DFT results

1. 4H-SiC (0001) bearing a single OH on each uppermost Si atom, ordered monolayer of the aminosilane C15H35NOSi (O-H* + R-SiMe2(NMe2) → O-SiMe2R* + HNMe2, R = 11-hydroxyundecyl), 3.05 molecules/nm², 1 per cell: optB88-vdW on rev-vdW-DF2 geometries (remark: this kind of calculation missed its lab check; on the hexagonally stacked one of this polytype's two terraces; such changes were mostly too negative; the uncoated slab has two close forms, which differ in work function) work function shift relative to the uncoated surface, from the vacuum potential step in the absence of band bending -0.31 eV
2. an extra Mg atom in amorphous Y2O3, charge 0, mean over cells' lowest sites: r2SCAN (remark: a learned potential made the glass; charge or spin leaves the guest in some cells) Bader charge on the Mg atom 1.73 e, total magnetic moment 0.0 Bohr magnetons
3. the reaction HCl* → Cl* + H* on Si-terminated IrSi(011) (axes b < a < c) precovered with 12.7 F per nm², 1.57 nm² cell: r²SCAN+rVV10//rev-vdW-DF2 (remark: the same calculation in rev-vdW-DF2 missed its lab check on clean surfaces' barriers; the surface itself rearranges; the layer rearranges into a lower form than its reference; the layer has a lower arrangement that the search missed; counts from the reactant's rearranged layer; the search may have missed a lower arrangement of the layer; may include a further rebuilding of the surface; the layer is metastable; only an estimate, as no saddle converged; the top lies below the separated reactants or products) activation energy (E$_a$) relative to the adsorbed reactant state -0.39 eV
4. GaN(0001), with three F for every four top Ga atoms, ligand transfer F* + AlCl(CH3)2 → CH3* + AlFCl(CH3), which hands CH3 to a top Ga atom (originally bonded to 3 N and 3 F), 1.40 nm² cell: r²SCAN+rVV10 (remark: the polar slab has an unscreened field) Bader charge of the reacting Ga atom at the transition state 1.57 e, Bader charge of the reacting F atom at the transition state -0.76 e, Bader charge of the reacting Al atom at the transition state 2.45 e, Bader charge of the reacting C atom at the transition state -0.54 e
5. hydroxylated hexagonal La$_2$O$_3$(0001) (10.0 OH nm⁻²), reaction O-H* + TiCl4 → O-TiCl3* + HCl (first ligand exchange), 1.20 nm² supercell: r²SCAN+rVV10 (remark: other bonds change too; the saddle covers only part of the step) ZPE correction to the activation barrier, relative to the adsorbed state 0.02 eV
6. β-Si$_3$N$_4$(0001) with surface densities of 6.0 nm⁻² for NH$_2$ and 6.0 nm⁻² for NH, band of the wag of NH2 bonded to Hf and Si (mixed with the twist of NH2 bonded to Hf and Si; the 2nd highest in wavenumber of 4 such; one mode per cell) at the reacting site after the step N-H* + HfBr4 → N-HfBr3* + HBr, 1.5 nm² surface cell: PBEsol (remark: such values missed their lab check in r2SCAN+rVV10; the product may have lower forms) harm. freq. 994 cm^-1
7. 2H-aluminum nitride, zirconium-hydrogen pair ($\mathrm{Zr_{Al}}$–$\mathrm{H_{i}}$), charge +1, spin 1/2, about Cs symmetry, nucleus: N with 4 Al at 1.89 to 1.90 Å, 2.29 Å from the atom with the most spin: r²SCAN on HSE06 geometries (remark: this charge is never the stable one; in a test radical the isotropic part was over 25% off the all-electron value) isotropic part of the nitrogen-14 hyperfine tensor 10.1 MHz, ¹⁴N anisotropic hyperfine constant b (A∥ = a + 2b) 3.86 MHz
8. ruthenium monosilicide in Pm$\bar{3}$m, $\mathrm{Mn_{i}}$ migration: r2SCAN net Bader charge of the Mn atom in the transition state -0.41 e, transition-state manganese magnetic moment 0.81 Bohr magnetons, transition-state relaxation volume 21.8 Å³, d$_{min}$(Mn-Si) at the TS 2.03 Å, d$_{min}$(Mn-Ru) at the TS 2.08 Å